With r²SCAN0, we obtain for Ga4AlBN6 (space group P3m1, #156) a computed band gap of 4.76 eV.